RPBE at r²SCAN's lattice predicts that N on O's site next to Si on Hf's site in HfO2 (Pca21) (charge -1, at a 4-fold site of O, C1 symmetry, local vibrational mode: the 2nd highest of 3, mainly a stretch of O-Si) (remark: its lab check passed, but had no case like this; the structure may be metastable in r2SCAN) has a harmonic wavenumber of 818 cm-1.

r²SCAN gives vanadium diffusion via vacancies in dimolybdenum carbide (Pbcn, #60) (Mo-site substitution plus Mo vacancy, a < c < b cell convention) (remark: a structure wasn't relaxed in its final electronic state) a Bader charge of V (in the lowest state) of 1.19 e, a magnetic moment of V (in the lowest state) of 0 μB, a relaxation volume (in the lowest state) of -6.5 Å³ and a shortest V-C distance (in the lowest state) of 2.03 Å.

r²SCAN gives near-interface H interstitial in Si₃N₄/Si(111) (interface 2, 2.4 Å into the Si, coordinated by 1 Si in charge state +1 and 1 Si in charge state -1, Fermi level at the valence-band maximum of Si, relative to the H₂ molecule) (remark: one site in one model; not checked against measurements) a formation energy (charge +1) of -0.19 eV, a formation energy (charge 0) of 1.15 eV and a formation energy (charge -1) of 2.00 eV.

PBEsol on r²SCAN geometries gives Pt diffusion via vacancies in ruthenium monosilicide (Pm3̄m, #221) (substitutional on the Si site, paired with a Si vacancy, chemical potentials limited by the elemental phases or spontaneous vacancy formation, competing compounds neglected) (remark: the same calculation in r2SCAN missed its lab check; an upper bound; diffusion in real samples may be far faster) an activation energy of diffusion with equilibrium vacancies (Ru-rich) of 2.67 eV and an activation energy of diffusion with equilibrium vacancies (Si-rich) of 3.59 eV.

PBEsol on r²SCAN geometries predicts that an Mg atom dissolved interstitially in amorphous Y₂O₃ (Fermi energy at midgap) (remark: not checked against measurements; a learned potential made the glass) has a most stable charge state of 2 e.

r²SCAN gives Ag diffusion via vacancies in RuTi (Pm3̄m, #221) (substitutional on the Ti site, paired with a Ti vacancy, chemical potentials limited by the elemental phases or spontaneous vacancy formation, competing compounds neglected) (remark: this method missed its lab check; may not be converged with the cell's size; an upper bound; diffusion in real samples may be far faster) an activation energy of diffusion with equilibrium vacancies (Ru-rich) of 5.02 eV and an activation energy of diffusion with equilibrium vacancies (Ti-rich) of 6.72 eV.

binary-encounter-Bethe (BEB) theory on G0W0 levels//ωB97X-D3(BJ) gives gaseous LaS (name: lanthanum monosulfide) (remark: not checked against measurements) a total electron-impact ionization cross section at 50 eV of 13.4 Å², a total electron-impact ionization cross section at 70 eV of 12.7 Å², a total electron-impact ionization cross section at 100 eV of 11.4 Å², a total electron-impact ionization cross section at 200 eV of 8.09 Å², a total electron-impact ionization cross section at 500 eV of 4.39 Å² and a total electron-impact ionization cross section at 1000 eV of 2.57 Å².

r²SCAN molecular dynamics gives the recoil ejection of TiCl from the surface of Cl-modified TiN(100) (N → 3 Cl, 2.8 per nm²), initially bare (one trajectory at a recoil energy of 10.74 eV, collective outward-normal kick to TiCl including bridging ligands, 1 Ti-N, 3 Ti-Cl and 1 Cl-Ti surface bonds, Ti 0.48 Å below the highest atom, 0.71 nm² cell, 0 K) a magnetic moment within the TiCl's atomic spheres (at 10.28 fs) of 1.07 μB, a magnetic moment within the TiCl's atomic spheres (at 21.52 fs) of 1.25 μB, a magnetic moment within the TiCl's atomic spheres (at 32.94 fs) of 1.40 μB, a magnetic moment within the TiCl's atomic spheres (at 46.29 fs) of 1.57 μB, a magnetic moment within the TiCl's atomic spheres (at 59.53 fs) of 1.71 μB and a magnetic moment within the TiCl's atomic spheres (at 74.53 fs) of 1.78 μB.

rev-vdW-DF2 predicts that Si₂H₆ adsorbed on Si-terminated TaSi₂(101̄2) precovered with 7.9 Br per nm² (surface cell area 1.53 nm²) (remark: this method missed its lab check on clean surfaces; the surface itself rearranges; it may split as it lands; an adsorbate has partly split; the layer has a lower arrangement that the search missed; may include a further rebuilding of the surface; it binds differently on the clean surface) has a change in adsorption energy from the clean surface (positive if weaker) of 1.10 eV.

r²SCAN+rVV10 predicts that a surface Zn atom (bonded to 3 O, and to O of the adsorbate; 1.4 Å below the adsorbate-free surface's top heavy atom) beside the adsorbed product of the step O-InEt2* + H2O → O-InEt(OH)* + C2H6 (earlier: InEt3 binds at O-H and loses Et as C2H6) on hydroxylated wurtzite ZnO(0001) surface with 5.6 OH per nm² in bridge sites (adsorbed at an areal density of 0.92/nm²) (remark: the slab has an unscreened polarization field; the product may have lower forms) has a shortest bond length Zn-O of 1.93 Å, a longest bond length Zn-O of 1.98 Å and a bond length Zn-O (to the adsorbate) of 2.00 Å.

r²SCAN predicts that Mg on C's site next to Sn on C's site in C (Fd-3m) (in its lowest form at each charge) has a lowest principal value of the elastic dipole (positive if it expands the crystal) (charge 0) of 32.4 eV, a middle principal value of the elastic dipole (positive if it expands the crystal) (charge 0) of 80.7 eV and a highest principal value of the elastic dipole (positive if it expands the crystal) (charge 0) of 80.7 eV.

GGA-PBEsol predicts that Ta diffusion along the (21-31) twin boundary in hcp Ru (remark: the same calculation in r2SCAN missed its lab check) has an energy of the substitutional Ta above the most stable state of Ta there of 0.00 eV, an energy of the pair of substitutional Ta and a vacancy on Ru sites above the most stable state of Ta there of 1.06 eV and an energy of the Ta interstitial or interstitialcy above the most stable state of Ta there of 1.55 eV.

ωB97M-V//ωB97X-D3(BJ) predicts that the gas-phase dissociative electron attachment e⁻ + Co(acac)(CO) → Co(CO) + acac⁻ (acac: acetylacetonato) (remark: not checked against measurements; spin-contaminated) has a thermochemical threshold energy at 0 K of 1.80 eV.

RPBE-D3//r²SCAN+rVV10 predicts that CO on GaN(101̄0) where each outermost Ga holds one NH₂ and each outermost N holds one H (coverage 1.01 per nm², reacted: CH2NO (with NH2 from the surface, on Ga)) (remark: not checked against measurements; other products may be lower) has a reactive adsorption energy from the gas (negative if exothermic) of -0.45 eV.

rev-vdW-DF2 predicts that a parallel bilayer of CdI2-type CaCl2 in AbC BcA stacking (sites lettered from the bottom, anions in capitals) (remark: not checked against measurements) has an energy relative to AbC AbC stacking of -11.26 meV per unit cell, an interlayer spacing between the facing atomic planes of 2.908 Å, an interlayer shear mode of rigid layers of 23.6 cm-1 and an interlayer breathing mode of rigid layers of 38.6 cm-1.

r²SCAN+rVV10 gives an N atom (in C6H18MoN3; bonded to 2 C and Mo; accepting an H bond from O; one of 3 alike) of the adsorbed product of the step O-H* + Mo(NMe2)4 → O-Mo(NMe2)3* + HNMe2 on (101) face of alpha-cristobalite SiO₂ carrying 4.9 hydroxyls per square nanometre as single silanols (adsorbed at an areal density of 0.61/nm²) (remark: the product may have lower forms) a shortest bond length N-C of 1.46 Å, a longest bond length N-C of 1.47 Å, a bond length N-Mo of 1.96 Å, a hydrogen-bond length from H to its acceptor (accepted from O) of 1.76 Å and a height above the adsorbate-free surface's top heavy atom of 2.1 Å.

HSE predicts that Ni_{Ga} in ordered Ga₀.₅Al₀.₅Sb (P4̄m2, #115) (ordered alloy, elemental reference states for all atomic chemical potentials) (remark: a hybrid suits this metal reservoir poorly; not checked against measurements) has a formation energy with Fermi level in mid gap of 1.04 eV, a most stable charge with Fermi level in mid gap of -1 e, a formation energy with Fermi level at valence band top (charge 0) of 1.39 eV, a formation energy with Fermi level at valence band top (charge -1) of 1.59 eV and a formation energy with Fermi level at valence band top (charge -2) of 2.48 eV.

RPBE-D3(0) on r²SCAN+rVV10 geometries gives one Br atom on free-standing pristine graphene (remark: barely checked against measurements; may not be converged) a binding energy (at its deepest site, against the free atom, positive if bound) of 0.80 eV and an energy relative to ½ Br2 (at its deepest site) of 0.31 eV.

r²SCAN+rVV10 predicts that (In, Y) co-doped layered hexagonal AlN with 8.33% In and 8.33% Y on the cation sites, layers held flat (cell and ions relaxed to zero stress, single Al₄₀In₄Y₄N₄₈ SQS cell) (remark: not checked against measurements) has a lattice constant a of 3.381 Å and a lattice constant c of 4.333 Å.

ωB97X-D3(BJ) predicts that the gas-phase oxidative addition NbHCp2 + CH3OH → NbH2(CH3O)Cp2 (remark: the path may end in a higher isomer of the product) has a Hirshfeld charge on the Nb in the product of 0.56 e.

RPBE on r²SCAN geometries predicts that Ta-site Ge in amorphous TaB₂ (arithmetic mean over sites) (remark: not checked against measurements; a learned potential made the glass; only 2 sites gave a value; sites were chosen for an easy hop of the host's atom) has a binding energy to a neighbouring Ta vacancy (positive if they attract) of 0.39 eV.

rev-vdW-DF2 on r²SCAN+rVV10 geometries gives Mg adatom on a free-standing 1H-MoTe₂ monolayer with a V_Te2 column vacancy (top and bottom Te of the same column missing) (remark: the same calculation in r2SCAN+rVV10 missed its lab check; at its deepest site the atom has taken the place of one Mo, which it pushed off) a binding energy (at its deepest site, against the free atom, positive if bound) of 0.89 eV and an energy relative to an adatom on the pristine sheet (at its deepest site) of -0.61 eV.

r²SCAN-D4//ωB97X-D3(BJ) predicts that the reactant complex of the gas-phase protolysis Ga(CH3)(NH2)2 + NH3 → Ga(NH2)3 + CH4 (singlet) (remark: not checked against measurements) has an enthalpy at 298 K relative to the separated reactants of -59.7 kJ/mol.

LDA + Kubo-Greenwood on PBEsol geometries gives O atoms dispersed at random in the lattice interstices of trinickel aluminide (Pm3̄m, #221) (12.0 per 100 host sites, ferromagnetic initial configuration, static lattice, directionally averaged) (remark: not checked against measurements; any ferromagnetism of this host is weak, and may not be real) a residual resistivity of one spin channel alone (spin parallel to the starting moments) of 290 μΩ cm and a residual resistivity of one spin channel alone (spin antiparallel to the starting moments) of 270 μΩ cm.